Simulation summary

1. Nb₂O₅ (amorphous), one triplet O2 molecule: rev-vdW-DF2 on r2SCAN+rVV10 geometries (remark: not checked against measurements; a learned potential made the glass; the search can miss sites where the gas takes an electron or reacts; in some cells what the saddle joins is unconfirmed, or the top is approximate, as no saddle converged, or a lower path may be missing, or counted from a lower form of the glass) barrier to diffusion (highest point of the easiest path through the glass, relative to the lowest site, median over 5 cells) 1.76 eV